We ran r²SCAN+D3(BJ) on rhombohedral SrMgCdAs₂O₈ [R3] (remark: doubtful: the cell and its end members may not have kept one structure) and found that its alloy formation enthalpy from the R-3 parent compounds SrMg₂As₂O₈ and SrCd₂As₂O₈ is 23.27 meV atom⁻¹.